Calculations on an atomically thin sheet of rhombohedral InSbGeTe4 (space group R3m) (1 monolayer) with HSE06 yield a calculated direct gap E_g,dir of 1.156 eV.